r2SCAN-L gives Tl2RuCl2Br4 (space group No. 12) a DOS within ~0.2 eV of E_F of 0.321 states/eV per atom, a spin polarization near E_F of -98.78 % and a largest local spin magnetic moment μ_spin of 1.445 μ_B.

DFT (PBEsol) gives Nb8Sn (space group No. 139) a DOS within ~0.2 eV of E_F of 1.095 states/eV per atom, an arithmetic mean of the Voigt and Reuss shear moduli of 39.04 GPa, a Young's modulus (Voigt–Reuss–Hill average) of 108.9 GPa, a second-order elastic constant C11 of 210.4 GPa, a second-order elastic constant C12 of 164.5 GPa and a second-order elastic constant C13 of 138.7 GPa.

r2SCAN+D3(BJ)-ATM predicts that RuNbO4(001) surface (space group No. 113) (thickness t = 11.5 Å) has a DOS within ~0.2 eV of E_F of 0.368 states/eV per atom.

DFT (PBEsol) predicts that ScPdCu (space group No. 63) has a DOS within ~0.2 eV of E_F of 0.728 states/eV per atom, an arithmetic mean of the Voigt and Reuss shear moduli of 41.12 GPa, a Young's modulus (Voigt–Reuss–Hill average) of 111.4 GPa, a Voigt-Reuss-Hill Poisson ratio ν_VRH of 0.354, a longitudinal wave velocity of the polycrystalline aggregate of 4.942 km/s and an aggregate shear-wave velocity V_S of 2.346 km/s.

r2SCAN meta-GGA gives the (100) surface of Ag3Sn (space group Imm2) (4.7 Å film) a DOS within ~0.2 eV of E_F of 0.216 states/eV per atom.

DFT (PBEsol) predicts that NiAgF2(11-20) surface (space group No. 166) (thickness t = 5.8 Å) (remark: doubtful) has a DOS within ~0.2 eV of E_F of 0.517 states/eV per atom and a spin polarization near E_F of -63.58 %.

AM05 predicts that LaZrPd2 (space group No. 123) has a DOS within ~0.2 eV of E_F of 0.995 states/eV per atom and an average band velocity magnitude at E_F of 3.661 10⁵ m/s.

r2SCAN meta-GGA gives a film, in (100) orientation, of ZrMnPt2 (thickness ≈ 8 Å, Fe substituted for the outermost Mn) a DOS within ~0.2 eV of E_F of 0.667 states/eV per atom, a spin polarization near E_F of -14.15 % and a largest local spin magnetic moment μ_spin of 3.986 μ_B.

DFT-LDA gives PdAg2GaF6(110) surface (space group No. 2) (thickness t = 12.9 Å) (remark: doubtful: the cells may differ in a second way, such as a distortion that only some of them made, so their differences needn't come from the stated change) a DOS within ~0.2 eV of E_F of 0.389 states/eV per atom.

r2SCAN meta-GGA predicts that NiFe2Se4(001) surface (space group No. 12) (thickness t = 15.6 Å) (remark: doubtful) has a DOS within ~0.2 eV of E_F of 0.511 states/eV per atom, a spin polarization near E_F of -10.62 % and a largest local spin magnetic moment μ_spin of 2.999 μ_B.

BEEF-vdW gives the (110) surface of CuZnBi (space group F-43m) (8.7 Å film) a DOS within ~0.2 eV of E_F of 0.166 states/eV per atom.

SG4 gives the (010) surface of Sc6ZnAl5 (space group Cmmm) (7.1 Å film) a DOS within ~0.2 eV of E_F of 0.981 states/eV per atom.

r2SCAN meta-GGA predicts that Cu5In (space group No. 65) has a DOS within ~0.2 eV of E_F of 0.304 states/eV per atom.

r2SCAN meta-GGA predicts that Ba2Mg6In (space group No. 12) (remark: doubtful) has a DOS within ~0.2 eV of E_F of 0.536 states/eV per atom.

r2SCAN meta-GGA predicts that RuCu2Al3 (space group No. 123) has a DOS within ~0.2 eV of E_F of 0.176 states/eV per atom.

MS-PBEl predicts that LaIrGe(001) surface (space group No. 198) (thickness t = 6.5 Å) has a DOS within ~0.2 eV of E_F of 0.715 states/eV per atom.

HISS gives Mg5Rh4In (space group No. 123) a DOS within ~0.2 eV of E_F of 0.298 states/eV per atom.

MS0 gives the (110) surface of TiNb2Ru3 (space group P4/mmm) (10.7 Å film) a DOS within ~0.2 eV of E_F of 0.809 states/eV per atom.

WC gives Ni3CuAl2(110) surface (space group No. 123) (thickness t = 8.2 Å) a DOS within ~0.2 eV of E_F of 0.513 states/eV per atom.

DFT (PBEsol) predicts that Zr5C4N (space group No. 71) has a DOS within ~0.2 eV of E_F of 0.178 states/eV per atom.

r2SCAN+D3(BJ) predicts that MgZrZn2(110) surface (space group No. 225) (thickness t = 20.7 Å) has a DOS within ~0.2 eV of E_F of 0.378 states/eV per atom.

optB88-vdW predicts that BaMnCoP2 (space group No. 119) has a DOS within ~0.2 eV of E_F of 0.553 states/eV per atom.

DFT (PBEsol) predicts that Pt3Zn2 (space group P4/mmm) has a DOS within ~0.2 eV of E_F of 0.470 states/eV per atom.

r2SCAN meta-GGA gives IrB(100) surface (space group No. 129) (thickness t = 17.1 Å) a DOS within ~0.2 eV of E_F of 0.334 states/eV per atom.

DFT-LDA gives Sn2Si3C4Ge (space group No. 44) a DOS within ~0.2 eV of E_F of 0.227 states/eV per atom.

DFT-LDA predicts that ScFe4P2(100) surface (space group No. 136) (thickness t = 10.2 Å) has a DOS within ~0.2 eV of E_F of 1.034 states/eV per atom, a spin polarization near E_F of -16.42 % and a largest local spin magnetic moment μ_spin of 2.048 μ_B.

DFT (PBEsol) predicts that Ni2AuZn(100) surface (space group No. 59) (thickness t = 8.5 Å) (remark: doubtful: the cells may differ in a second way, such as a distortion that only some of them made, so their differences needn't come from the stated change) has a DOS within ~0.2 eV of E_F of 1.062 states/eV per atom.

DFT (PBEsol) predicts that Ru2Ir2CuAl3(10-10) surface (space group No. 166) (thickness t = 3.6 Å) has a DOS within ~0.2 eV of E_F of 0.969 states/eV per atom.

HSE06 hybrid DFT gives NiAs-type ScTe(11-20) surface (thickness t = 18.2 Å) a DOS within ~0.2 eV of E_F of 0.501 states/eV per atom.

WC predicts that the (11-20) surface of Sr2NiCu (space group R3m) (8.3 Å film) has a DOS within ~0.2 eV of E_F of 0.682 states/eV per atom.

HSE06 hybrid DFT gives Sc5SnBi4(001) surface (space group No. 87) (thickness t = 8.9 Å) a DOS within ~0.2 eV of E_F of 0.322 states/eV per atom.

rev-vdW-DF2 gives a film, in (110) orientation, of Zr2AsN (~8 Å slab cut parallel to the {100} planes of the cubic parent structure) a DOS within ~0.2 eV of E_F of 0.515 states/eV per atom.